Computed values

## Zr24P8H in P2, no. 3
r2SCAN+rVV10 results
bulk modulus B_0: 132 GPa

## B16PoSe15 in Cm, no. 8
r2SCAN+D4 results
bulk modulus B_0: 47 GPa

## Sc3Ge7 in Cmmm, no. 65
DFT-PBEsol results
bulk modulus B_0: 89 GPa

## Ti15OsS32 in Cm, no. 8
DFT-r2SCAN results
bulk modulus B_0: 50 GPa